## α-cristobalite SiO2(101) with 4.9 single silanols per nm², reaction O-H* + Ge(OEt)4 → O-Ge(OEt)3* + EtOH (first ligand exchange), 1.63 nm² cell
rev-vdW-DF2//r²SCAN+rVV10 results
remark: not checked against measurements
adsorption energy before reaction (negative if bound): -1.25 eV
reaction energy (from the separated reactants to the separated products): -0.79 eV
reaction energy (from the separated reactants to the separated products, at the best site found): -0.91 eV

## ZnF2(110), ligand transfer F* + CCl4 → Cl* + CFCl3, which hands Cl to a top Zn atom (originally bonded to 5 F), 1.65 nm² cell
rev-vdW-DF2//r²SCAN+rVV10 results
remark: not checked against measurements
adsorption energy before reaction (negative if bound): -0.57 eV
reaction energy (from the separated reactants to the separated products): -0.45 eV
reaction energy (from the separated reactants to the adsorbed products, before desorption): -1.01 eV
desorption energy of the gaseous product: 0.56 eV

## mixed-dimer GaP(001)-(2×4) surface, otherwise clean, reaction PH3(g) + Cl* → PH2* + HCl(g) (exchange with a surface group; the molecule's H atom bonds to the surface group's Cl atom, and the rest of the molecule stays on the surface) at a surface Ga atom, H adsorbed on a neighboring P atom, simulation cell of 2.36 nm²
RPBE//r²SCAN+rVV10 results
remark: not checked against measurements
adsorption energy before reaction (negative if bound): -0.21 eV
reaction energy (from the separated reactants to the separated products): 0.81 eV
reaction energy (from the separated reactants to the adsorbed products, before desorption): 0.72 eV
desorption energy of the gaseous product: 0.09 eV

## Si(110), with one F on each top Si atom, etch step (*Si)(*SiF)2SiF + HCl(g) → (*Si)(*SiF)SiClF + *SiHF (HCl breaking the Si-Si chain bond), 1.25 nm² cell
HSE06-D3(BJ)//r²SCAN+rVV10 with a CCSD(T) cluster correction results
remark: not checked against measurements
adsorption energy before reaction (negative if bound): -0.17 eV
reaction energy (from the separated reactants to the product): 0.23 eV